DFT results

| Formula | Case | Method | Remark | Result |
|---|---|---|---|---|
| SiBrN(CH<sub>3</sub>)<sub>2</sub>(ads) → N(CH<sub>3</sub>)<sub>2</sub>(ads) + SiBr(ads) on HfSi(210) (Si termination, cell axes b < c < a) | - | harmonic transition-state theory on rev-vdW-DF2 | this method missed its lab check on barriers | log10(k<sub>f</sub>/s⁻¹) at 200 °C 4.8; log10(k<sub>f</sub>/s⁻¹) at 300 °C 6.4; log10(k<sub>f</sub>/s⁻¹) at 400 °C 7.5; log10(k<sub>rev</sub>/s⁻¹) at 300 °C, per site at unit coverages 9.0 |
| PF<sub>3</sub> loss from Mo(PF<sub>3</sub>)<sub>6</sub>* to give Mo(PF<sub>3</sub>)<sub>5</sub>* and PF<sub>3</sub>* on Mo(110) with a pre-existing adlayer of 1.7 PF<sub>3</sub> per nm² | 1.75 nm² cell | harmonic transition-state theory on optB88-vdW//rev-vdW-DF2 | the same calculation in rev-vdW-DF2 missed its lab check on clean surfaces' barriers; a lower path, on which other bonds change too, may exist; only an estimate, as no saddle converged; may be too fast, as any rise to the separated fragments isn't counted | log10(k<sub>f</sub>/s⁻¹) at 200 °C -0.2; log10(k<sub>f</sub>/s⁻¹) at 300 °C 2.0; log10(k<sub>f</sub>/s⁻¹) at 400 °C 3.6; log10 of the reactive sticking coefficient at 300 °C, neglecting site blocking by the layer -7.9 |
| reaction Ru(EtCp)(dmpd)* → Ru(cyclo[C(CH2CH3)CCHCHCH])(dmpd)* + H* on Ru(10-15) precovered with 5.9 O per nm² | 1.69 nm² cell, dmpd: 2,4-dimethylpentadienyl | harmonic transition-state theory on rev-vdW-DF2 | this method missed its lab check on clean surfaces' barriers; the layer rearranges into a higher form than its reference, and a lower one may exist; the search may have missed a lower arrangement of the layer; may be too fast, as any rise to the separated fragments isn't counted | log10(k<sub>f</sub>/s⁻¹) at 200 °C 4.4; log10(k<sub>f</sub>/s⁻¹) at 300 °C 5.9; log10(k<sub>f</sub>/s⁻¹) at 400 °C 7.0; log10 of the reactive sticking coefficient at 300 °C, neglecting site blocking by the layer 0.0 |
| Al(CH<sub>3</sub>)I* → Al(CH<sub>3</sub>)* + I* on Cu(111) | - | harmonic transition-state theory on optB88-vdW//rev-vdW-DF2 | the same calculation in rev-vdW-DF2 missed its lab check on barriers; a bond is so stretched that an adsorbate may be little more than its pieces | log10(k<sub>f</sub>/s⁻¹) at 200 °C 11.6; log10(k<sub>f</sub>/s⁻¹) at 300 °C 11.7; log10(k<sub>f</sub>/s⁻¹) at 400 °C 11.8 |